Simulation summary

## am-InGaZnO₄, Ga atom (bonded to 4 O; 2.87 Å from the defect) at an O vacancy (charge +2; the missing O was bonded to 1 Ga and 2 Zn; nearest metals Zn at 2.0 Å, Zn at 2.0 Å, Ga at 2.6 Å, Ga at 2.9 Å and In at 3.7 Å)
DFT-r2SCAN results
remark: not checked against measurements; a learned potential made the glass; includes a lasting rearrangement of the glass; without the cell's charged background, about 0.2 eV higher per unit of positive charge; with the core hole its sign may differ
initial-state Ga 1s core-level binding energy shift relative to the Ga average in the defect-free film: 0.12 eV
initial-state Ga 1s core-level shift (CLS) from the same atom's binding energy in the pristine structure: 0.40 eV